hybrid DFT (HSE06) gives the (100) surface of Sr3Cr2O8 (C2) (8.6 Å film) a CBM depth below vacuum of 3.43 eV. vdW-DF2 gives the point defect Zn_Al in V7Al (R-3m) (1 out of 4) an average DOS within approximately ±0.4 eV of the Fermi level of 1.327 states/eV per atom. DFT (r2SCAN) gives TiTaO4 (P2_1/c) an E_f of -3.14 eV per atom. DFT (LDA) gives the point defect Sb_Sn in In3Sn (I4/mmm) (1 out of 8) (remark: doubtful) an average DOS within approximately ±0.4 eV of the Fermi level of 0.415 states/eV per atom. DFT (PBEsol) gives the point defect Cu_Ni in ScNi2B (P3_212) (1 out of 18) a substitution energy of 0.85 eV. MS-PBEl predicts that the (110) surface of MoIr2Al (P4/mmm) (8.0 Å film) has an average DOS within approximately ±0.2 eV of the Fermi level of 0.720 states/eV per atom. SevenNet-l3i5 (machine-learned potential) gives AuCu4Mg3Zn (Fmm2) a transverse elastic wave velocity in the polycrystal of 1.771 km/s and a θ_D from elastic constants of 241.0 K. r2SCAN+rVV10 predicts that the point defect Sb_Pd in B2 PdAl (Pm-3m) (1 out of 16) (remark: doubtful) has a substitution energy of 3.60 eV.